DFT results

With HSE06 hybrid DFT, we obtain for a neutral vacant Sb site in SnAuSb2 (I-42d) (32-atom supercell) a density of states within about 0.4 eV of the Fermi level of 0.436 states/eV per atom.

With r2SCAN+SOC, we obtain for InZn3Pt4Sr2 (P-4m2) a density of states within about 0.4 eV of the Fermi level of 0.332 states/eV per atom.